With DD-r2SCANH with spin-orbit coupling, we obtain for In2TeS4 in I4/m a smallest vertical gap relative to the band gap Eg, both from DD-r2SCANH of 0.23 eV.